DFT results

[HSE06] GeKS₃V [P2₁/m, #11]: calculated least direct gap = 0.93 eV